{"formula": "Sc-O bond-breaking step in wet etching of Sc2O3 (modeled by the Sc(OH)2(H2O)-OSc(OH)2(H2O) cluster) by liquid water", "case": "3 extra explicit H2O, pure water, hydrolysis reaction", "xc": "r²SCAN-D4/SMD//B3LYP-D4", "remark": "this method missed its lab check; the metal has fewer neighbors than in many solids, so may react far more easily than its film; the metal may hold too few waters; ωB97M-V's barriers on metals are below measured ones; forms with a further bridge, which can be much lower, were left out", "free energy of activation ΔG_act (25 °C, max. rise from reactants or any prior minimum) [kJ mol⁻¹]": 38.0, "base-10 logarithm of the per-bond Eyring rate (s⁻¹) in neat water at 25 °C": 6.1}
{"formula": "Rh(CO)2(ads) on Rh(111)", "xc": "rev-vdW-DF2", "shortest Rh_ads–Rh_surf distance [Å]": 2.52, "smallest bond length between C of the adsorbate and Rh of the surface [Å]": 2.01, "Rh-C bond length of the adsorbed species [Å]": 1.92, "r_max(C–O), adsorbate-internal bonds [Å]": 1.24, "Rh-O bond length of the adsorbed species [Å]": 2.17}
{"formula": "a Si dangling bond (backed by two Si and one O) near the interface of HfO2/SiO2 on Si(001)", "case": "0.5 Å into the Si from interface 4, the lower (001) face of Si against SiO2", "xc": "TASK", "remark": "one site in one model; the same calculation in HSE06 failed its lab check", "Fermi energy relative to the Si VBM at which charge states 0 and -1 are equally stable [eV]": 0.81}
{"formula": "P2O5-SiO2 glass with an atomic ratio Si:P of 8:1 (model composition Si32P4O74)", "case": "one Xe atom, energetically preferred site in one glass model, centered 3.23 Å from the nearest atom of the unperturbed network, closest approach Xe–O at 3.30 Å, guest at rest", "xc": "r²SCAN+rVV10", "remark": "the glass is a bond-switching model", "rigid-host harmonic ω_max of the guest [cm-1]": 70, "2nd highest harmonic eigenfrequency of the guest with the glass immobilised [cm-1]": 60, "harmonic vibrational frequency of the guest's 3rd highest mode with the glass atoms frozen [cm-1]": 20}
{"formula": "amorphous InGaZnO4 slab with an areal density of 6.9 OH per nm²", "case": "etch step HCl(g) → Cl (held as an anion, near the surface but with no covalent bond to it) + H (on 1 O) (HCl splitting its H-Cl bond, starting over Ga and O), 1.16 nm² surface cell", "xc": "RPBE//r²SCAN+rVV10", "remark": "not checked against measurements; one patch of a glass that a learned potential made; the surface is metastable, as it has a lower form", "reaction energy relative to the separated reactants [eV]": -0.37}
{"formula": "amorphous SiO2 with 2.1 OSiMe3 and 2.1 OH per nm²", "case": "etch step (*O)3Si(OH) + HF(g) → (*O)2SiF(OH) + *OH (HF breaking the Si-O back bond), at the Si that starts bonded to O at 1.60, O at 1.61, O at 1.62 and O at 1.65 Å, whose 1.60 Å bond breaks, 1.45 nm² cell", "xc": "RPBE//r²SCAN+rVV10", "remark": "r2SCAN+rVV10 missed its lab check on barriers; one patch of a glass that a learned potential made; one site of one small amorphous model", "activation energy from the adsorbed state [eV]": 1.58, "TS energy relative to isolated reactants [eV]": 1.40, "reverse activation energy [eV]": 0.39}
{"formula": "the product complex of the gas-phase abstraction RuCl4 + H → RuCl3 + HCl", "case": "doublet", "xc": "ωB97M-V//ωB97X-D3(BJ)", "remark": "not checked against measurements; a ground state's spin is unsure; spin-contaminated", "ΔH_298 with respect to the isolated reactants [kJ mol⁻¹]": -207.5}
{"formula": "Wulff shape of polar orthorhombic (Pca21) Hf0.5Zr0.5O2", "case": "polar axis c, bare, built from the faces (001), (010), (011), (100), (101), (110), (111)", "xc": "r²SCAN+rVV10", "remark": "not checked against measurements", "area share of the (101) faces [%]": 0.0}
{"formula": "perovskite SrTiO3 with 1 La for Sr and 1 Na for Sr in 4 formula units", "case": "lowest arrangement found, stress-free, space group P1, pseudocubic axes a ≤ b ≤ c", "xc": "DFT (PBEsol)", "remark": "not checked against measurements", "a-axis lattice constant [Å]": 3.861, "lattice constant b [Å]": 3.864, "c [Å]": 3.892, "Vf.u. [Å3]": 58.08, "mean angle subtended at a shared anion by adjacent octahedral cations [°]": 165.9}
{"formula": "the gas-phase ion-pair formation e⁻ + Sn(allyl)Me3 → SnMe3⁺ + allyl⁻ + e⁻", "xc": "PBE0-D3(BJ)//ωB97X-D3(BJ)", "remark": "not checked against measurements", "0 K thermochemical threshold energy [eV]": 8.12}
{"formula": "beta-Si3N4 (0001) surface, 6.0 NH2/nm² + 6.0 NH/nm²", "case": "reaction N-Zr(NMe2)3* + NH3 → N-Zr(NH2)(NMe2)2* + HNMe2 (co-reactant's ligand exchange; following N-H* + Zr(NMe2)4 → N-Zr(NMe2)3* + HNMe2; the grafted Zr is bonded to one NH and one NH2 of the surface), 1.50 nm² surface cell", "xc": "RPBE//r²SCAN+rVV10", "remark": "not checked against measurements", "E_ads before reaction (negative = bound) [eV]": -0.32, "energy of reaction between isolated reactants and isolated products [eV]": -0.54, "overall reaction energy at the best site found, separated reactants to separated products [eV]": -0.38, "reaction energy from separated reactants to adsorbed products, before desorption [eV]": -0.02, "E_des (product) [eV]": -0.52}
{"formula": "single adatom of Co on Cu(111) with one quarter of its top-layer sites taken by Si", "xc": "r²SCAN+rVV10", "remark": "not checked against measurements; the added element's arrangement is assumed", "lowest hopping diffusion barrier [eV]": 0.290}
{"formula": "pristine Ta(110)", "case": "ordered monolayer of the phosphonic acid C6H7O3P (R-PO(OH)2 → RPO3H* + ½ H2, R = phenyl)", "xc": "optB88-vdW on rev-vdW-DF2 geometries", "remark": "not checked against measurements; a small difference, which magnifies errors; at one density or more, a proton has passed between the heads, so the equation gives their average form", "ΔE_rxn per additional molecule for a coverage change from 4.35 to 5.21 nm⁻² (exothermic if negative) [eV]": -1.6}
{"formula": "WO2Cl2* → WOCl2* + O* on the Si-terminated tetragonal WSi2(112) surface", "xc": "r²SCAN+rVV10//rev-vdW-DF2", "remark": "the same calculation in rev-vdW-DF2 missed its lab check; an earlier saddle may be higher; it probably has a faster way to split", "Ea from the adsorbed reactant [eV]": 1.17, "transition-state level on the energy profile, with the gas-phase reactant as zero [eV]": -2.16}
{"formula": "AlN", "case": "scandium substituting for aluminum (ScAl), charge-neutral", "xc": "r2SCAN meta-GGA", "Sc off-site displacement Δr [Å]": 0.06}
{"formula": "N occupying the oxygen site in amorphous 1:4:1 In-Ga-Zn oxide", "case": "Fermi level at Ec, μ referenced to ½E[N2] and ½E[O2]", "xc": "DD-PBE0", "remark": "a learned potential made the glass; not checked against measurements, and a related check on crystals missed; a single hole may be bound too weakly", "formation energy standard deviation among defect sites, charge 0 [eV]": 0.23}
{"formula": "one Na atom on free-standing monolayer 1H-NbS2 with one S vacancy in the upper face", "xc": "r²SCAN+rVV10 on rev-vdW-DF2 geometries", "remark": "this method missed its lab check; noisy, as this method makes the sheet falsely magnetic", "relative energy of the permeation transition state (reference: isolated atom) [eV]": 1.55, "energy relative to an adatom on the pristine sheet at the transition state for passing through [eV]": 4.78}
{"formula": "CN adsorbed on Mo(110)", "case": "surface cell area 1.12 nm²", "xc": "RPBE//rev-vdW-DF2", "remark": "the surface itself rearranges; a forced packing, past saturation", "integral formation energy per adsorbate at 8.0 nm⁻² coverage, vs. CH4(g), NH3(g) and H2(g) [eV]": 1.86}
{"formula": "gaseous ZrH2Cl2", "case": "name: dichlorodihydridozirconium", "xc": "ωB97X-D3(BJ)", "charge on the Zr atom from Hirshfeld population analysis (HPA) [e]": 0.66, "Hirshfeld charge on each H atom [e]": -0.17, "Hirshfeld charge on each Cl atom [e]": -0.17}
{"formula": "CH3C(CH)(O)O(ads) on Ru(10-11)", "xc": "r²SCAN+rVV10//rev-vdW-DF2", "remark": "the same calculation in rev-vdW-DF2 missed its lab check", "ΔEf (vs. CH4(g), H2O(g), H2(g)) [eV]": 2.32}
{"formula": "pair of neutral B and Ge atoms in vacuum", "case": "lowest-energy state found, with respect to the isolated atoms", "xc": "scalar-relativistic CCSD(T)", "remark": "not checked against measurements", "V(r = 1.4 Å) [eV]": 2.789, "V(r = 1.5 Å) [eV]": 0.574, "V(r = 1.6 Å) [eV]": -0.971}
{"formula": "AlNi", "sg": "Pm-3m", "case": "substitutional Si on the Ni sublattice at an anti-phase boundary on (112), rigid-body shift (1/2)[11-1]", "xc": "r2SCAN meta-GGA", "remark": "not checked against measurements; may be too low, as whole planes slid", "segregation energy at the site closest to the fault plane (negative = bound) [eV]": -1.208}
{"formula": "acetic acid adsorbed on Si0.5Ge0.5(100), with OH on each dimer's Si and H on its Ge, on alternate sides of the row", "case": "not dissociated, surface concentration 0.82E14 cm-2", "xc": "ωB97M-V//r²SCAN+rVV10", "remark": "not checked against measurements; one random arrangement of the alloy; at best metastable, as a reacted form is lower in r2SCAN+rVV10", "Ead (negative values indicate attraction to the surface) [eV]": -0.87}
{"formula": "Si", "sg": "Fd-3m", "case": "ordered alloy with B on 1 of 8 Si sites, neutral Si7B cell of symmetry P-43m, in tension along [111], other stresses relaxed", "xc": "RPBE", "true stress at 1% tensile strain [GPa]": 1.38, "true stress at 2.5% tensile strain [GPa]": 3.43, "true stress at 5% tensile strain [GPa]": 6.66, "true stress at 7.5% tensile strain [GPa]": 10.5, "true stress at 10% tensile strain [GPa]": 14.0, "true stress at 12.5% tensile strain [GPa]": 17.0}